{"compound": "α-quartz silica", "space_group": "P3₂21", "system": "point defect Ga_Si, 1/9 substitution", "method": "DFT (PBE)", "net spin moment of the cell [μB]": 1, "largest spin moment on one atom [μB]": 0.154}
{"compound": "antifluorite potassium sulfide", "system": "point defect Cl_S, 1/8 substitution", "method": "DFT (PBEsol)", "remark": "doubtful", "net spin moment of the cell [μB]": 0.088, "largest spin moment on one atom [μB]": 0.001}
{"compound": "Mo₄SSe₃Te₄", "space_group": "P3m1", "system": "point defect Sb_Te (site 3 of 4), 1/12 substitution", "method": "DFT-LDA", "remark": "doubtful", "net spin moment of the cell [μB]": 0.000, "largest spin moment on one atom [μB]": 0.000}
{"compound": "L-antimony(III) oxyfluoride", "space_group": "Pnma", "system": "neutral point defect v_F, 24-atom supercell", "method": "PBE+D3(BJ)", "net spin moment of the cell [μB]": 1, "largest spin moment on one atom [μB]": 0.095}
{"compound": "Pt4SeS7", "system": "Br substituting for S (site 1 of 3) in a sheet, 1 in 21", "method": "HSE06 hybrid DFT", "remark": "doubtful", "net spin moment of the cell [μB]": 1}
{"compound": "AlGa₄In₃N₈", "space_group": "Pm", "system": "point defect C_N (site 4 of 8), doped with 12.5% carbon", "method": "DFT-LDA", "remark": "doubtful", "net spin moment of the cell [μB]": 0.145, "largest spin moment on one atom [μB]": 0.078}
{"compound": "Ta3NbO10", "space_group": "Amm2", "system": "neutral Nb interstitial, 28-atom cell", "method": "DFT (PBEsol)", "net spin moment of the cell [μB]": 1, "largest spin moment on one atom [μB]": 0.519}
{"compound": "ZnMgF₄", "space_group": "Cmmm", "system": "neutral point defect v_Mg, biaxially strained by -2% in the (001) plane (tetragonal {001}), cell of 24 atoms", "method": "WC", "remark": "doubtful: the moment doesn't fit the electron count, so bands are partly filled on this k-mesh", "net spin moment of the cell [μB]": 1.411, "largest spin moment on one atom [μB]": 0.145}
{"compound": "SnGeSi₂O₈", "space_group": "Pm", "system": "point defect Al_Si (site 1 of 2), doped with 25% aluminum", "method": "SCAN", "remark": "doubtful", "net spin moment of the cell [μB]": 0.147, "largest spin moment on one atom [μB]": 0.036}
{"compound": "chalcopyrite MgSiN2", "space_group": "I-42d", "system": "Al substituting for Si, 25% Al", "method": "DFT (PBEsol)", "net spin moment of the cell [μB]": 1, "largest spin moment on one atom [μB]": 0.146}
{"compound": "NbTaLi₂O₆", "space_group": "R3", "system": "point defect Zn_Li (site 1 of 2), 1/8 substitution", "method": "r2SCAN meta-GGA", "remark": "doubtful", "net spin moment of the cell [μB]": 0.259, "largest spin moment on one atom [μB]": 0.056}
{"compound": "SnHfO₄", "space_group": "P4̄m2", "system": "vanadium substitutional on Sn, 1/4 substitution", "method": "DFT (PBE)", "net spin moment of the cell [μB]": 0.972, "largest spin moment on one atom [μB]": 0.849}
{"compound": "MgZn3S4", "space_group": "Pmm2", "system": "P substituting for S (next to 2 Mg and 2 Zn), under +3% of biaxial strain in the (001) plane, 25% P", "method": "DFT-LDA", "remark": "doubtful", "net spin moment of the cell [μB]": 0.001, "largest spin moment on one atom [μB]": 0.000}
{"compound": "Ag₆Sc₃Na₃As₄P₂", "space_group": "P321", "system": "neutral point defect v_P, 36-atom supercell", "method": "HSE06 hybrid DFT", "remark": "doubtful", "net spin moment of the cell [μB]": 0.000, "largest spin moment on one atom [μB]": 0.000}
{"compound": "monoclinic indium tantalate", "system": "neutral point defect v_In, 24-atom supercell", "method": "DFT (PBEsol)", "net spin moment of the cell [μB]": 3, "largest spin moment on one atom [μB]": 0.536}
{"compound": "A-type yttrium oxide", "space_group": "P3̄m1", "system": "point defect N_O (6-fold site), doped with 16.7% nitrogen", "method": "r2SCAN meta-GGA", "net spin moment of the cell [μB]": 1.001}